Simulation summary

r²SCAN gives a Ga atom (neighbours O at 1.82, 1.84 and 1.88 Å; nearest metal Zn at 3.02 Å; 1.88 Å from the defect) with the most spin in its sphere at an O vacancy holding one H (charge 0; as H on metal; the missing O was bonded to 1 Ga and 2 Zn; nearest metals Zn at 1.7 Å, Ga at 1.9 Å, Zn at 2.3 Å, Zn at 3.2 Å and Zn at 3.4 Å) in gallium zinc oxide (amorphous, 1 Ga per 2 Zn) (remark: a learned potential made the glass; it may ionize in a larger cell; this form is never the stable one in HSE06) a s-channel spin population in the atom's projector augmented-wave sphere of 0.104 electrons, a p-orbital spin population in the atom's PAW sphere of 0.110 electrons and a d contribution to the atomic spin moment inside the PAW sphere of 0.005 electrons.

LAK on r2SCAN geometries gives an O atom (neighbours Ga at 1.94 Å (which has 3 O), In at 2.11 Å (5 O), In at 2.20 Å (5 O), In at 2.28 Å (6 O); 3.57 Å from the defect) at an O vacancy holding one H (charge 0; as H on metal; the missing O was bonded to 2 In and 1 Ga; nearest metals Ga at 1.9 Å, In at 2.3 Å, Zn at 2.7 Å, In at 2.7 Å and In at 3.6 Å) in non-crystalline InGaZnO4 formed by cooling at 270 kelvin per picosecond (remark: a learned potential made the glass; it may ionize in a larger cell; this form is never the stable one in HSE06) a s-channel spin population in the atom's projector augmented-wave sphere of 0.008 electrons and a p-orbital spin population in the atom's PAW sphere of 0.048 electrons.

HSE06 on r2SCAN geometries gives an In atom (neighbours O at 2.01, 2.07, 2.11 and 2.44 Å; H at 1.82 Å; nearest metal Zn at 2.97 Å; 1.82 Å from the defect) at an O vacancy holding one H (charge 0; as H on metal; the missing O was bonded to 3 In; nearest metals In at 2.1 Å, In at 2.2 Å, In at 2.8 Å, In at 2.9 Å and In at 3.5 Å) in amorphous In-Zn oxide (In:Zn = 2:1) (remark: a learned potential made the glass; the structure isn't a minimum in HSE06; this form is never the stable one in HSE06) a s-channel spin population in the atom's projector augmented-wave sphere of 0.002 electrons, a p-orbital spin population in the atom's PAW sphere of 0.003 electrons and a d contribution to the atomic spin moment inside the PAW sphere of 0.001 electrons.

LAK on r2SCAN geometries gives a Ga atom (neighbours O at 1.81, 1.87 and 1.93 Å; nearest metal Ga at 2.97 Å; 1.5 Å from the defect) with the most spin in its sphere at an O vacancy (charge +1; the missing O was bonded to 3 Ga; nearest metals Ga at 1.5 Å, Ga at 1.7 Å, Ga at 3.0 Å, Ga at 3.2 Å and Ga at 3.6 Å) in gallium zinc oxide (amorphous, 5 Ga per 1 Zn) (remark: a learned potential made the glass; this form is never the stable one in HSE06) a s-channel spin population in the atom's projector augmented-wave sphere of 0.055 electrons, a p-orbital spin population in the atom's PAW sphere of 0.075 electrons and a d contribution to the atomic spin moment inside the PAW sphere of 0.015 electrons.

LAK on r2SCAN geometries gives a Zn atom (neighbours O at 1.89 and 1.90 Å; nearest metal Zn at 2.63 Å; 1.75 Å from the defect) with the most spin in its sphere at an O vacancy with one H 4.0 Å away (charge 0; as H on metal; the missing O was bonded to 1 Ga and 3 Zn; the metals nearest to the vacant site are Zn at 1.6 Å, Zn at 1.7 Å, Zn at 1.8 Å, Zn at 3.5 Å and Zn at 3.5 Å) in a-In–Ga–Zn–O with cation ratio In:Ga:Zn = 1:3:6 (remark: a learned potential made the glass; this form is never the stable one in HSE06) a s-channel spin population in the atom's projector augmented-wave sphere of 0.104 electrons, a p-orbital spin population in the atom's PAW sphere of 0.076 electrons and a d contribution to the atomic spin moment inside the PAW sphere of 0.001 electrons.

r²SCAN gives a Ga atom (neighbours O at 1.84, 1.85 and 1.97 Å; nearest metal In at 2.99 Å; 2.13 Å from the defect) with the most spin in its sphere at an O vacancy with one H 3.1 Å away (charge 0; as a hydroxyl; the missing O was bonded to 1 In and 2 Ga; the metals nearest to the vacant site are Ga at 1.5 Å, Ga at 1.5 Å, Ga at 3.0 Å, In at 3.0 Å and In at 3.4 Å) in amorphous In-Ga oxide (In:Ga = 1:5) (remark: a learned potential made the glass; this form is never the stable one in HSE06) a s-channel spin population in the atom's projector augmented-wave sphere of 0.191 electrons, a p-orbital spin population in the atom's PAW sphere of 0.146 electrons and a d contribution to the atomic spin moment inside the PAW sphere of -0.003 electrons.

LAK on r2SCAN geometries gives a Zn atom (neighbours O at 2.04, 2.06, 2.09, 2.16 and 2.19 Å; nearest metal Ga at 2.93 Å; 5.68 Å from the defect) at an O vacancy holding one H (charge 0; as H on metal; the missing O was bonded to 2 Ga and 1 Zn; nearest metals Ga at 1.8 Å, Ga at 2.0 Å, Zn at 2.4 Å, Ga at 3.6 Å and Ga at 3.6 Å) in amorphous Ga-Zn oxide (Ga:Zn = 2:1) (remark: a learned potential made the glass; it may ionize in a larger cell; this form is never the stable one in HSE06) a s-channel spin population in the atom's projector augmented-wave sphere of 0.008 electrons, a p-orbital spin population in the atom's PAW sphere of 0.003 electrons and a d contribution to the atomic spin moment inside the PAW sphere of 0.002 electrons.

r²SCAN predicts that an In atom (neighbours O at 2.15, 2.18, 2.20, 2.21, 2.38 and 2.40 Å; nearest metal Ga at 3.11 Å; 4.97 Å from the defect) at an O vacancy with one H 2.6 Å away (charge 0; as H on metal; the missing O was bonded to 2 In and 1 Ga; the metals nearest to the vacant site are Ga at 1.9 Å, In at 2.3 Å, In at 2.3 Å, Ga at 3.0 Å and In at 3.4 Å) in indium gallium oxide (amorphous, 3 In per 1 Ga) (remark: a learned potential made the glass; this form is never the stable one in HSE06) has a s-channel spin population in the atom's projector augmented-wave sphere of 0.001 electrons, a p-orbital spin population in the atom's PAW sphere of 0.000 electrons and a d contribution to the atomic spin moment inside the PAW sphere of 0.000 electrons.

LAK on r2SCAN geometries predicts that a Ga atom (neighbours O at 1.85, 1.85, 1.87 and 1.90 Å; nearest metal In at 2.97 Å; 3.08 Å from the defect) at an O vacancy holding one H (charge 0; as H on metal; the missing O was bonded to 3 Ga; nearest metals Ga at 1.6 Å, Ga at 2.2 Å, Ga at 2.6 Å, Ga at 2.8 Å and Ga at 3.1 Å) in indium gallium oxide (amorphous, 1 In per 2 Ga) (remark: a learned potential made the glass; this form is never the stable one in HSE06) has a s-channel spin population in the atom's projector augmented-wave sphere of 0.001 electrons, a p-orbital spin population in the atom's PAW sphere of 0.001 electrons and a d contribution to the atomic spin moment inside the PAW sphere of 0.001 electrons.

r²SCAN predicts that a Zn atom (neighbours O at 1.92, 1.99 and 2.04 Å; nearest metal Ga at 2.54 Å; 1.7 Å from the defect) at an O vacancy with one H 2.5 Å away (charge 0; as H on metal; the missing O was bonded to 1 Ga and 2 Zn; the metals nearest to the vacant site are Ga at 1.6 Å, Zn at 1.7 Å, Zn at 2.3 Å, Ga at 3.2 Å and Ga at 3.4 Å) in gallium zinc oxide (amorphous, 1 Ga per 1 Zn) (remark: a learned potential made the glass; this form is never the stable one in HSE06) has a s-channel spin population in the atom's projector augmented-wave sphere of 0.080 electrons, a p-orbital spin population in the atom's PAW sphere of 0.073 electrons and a d contribution to the atomic spin moment inside the PAW sphere of 0.006 electrons.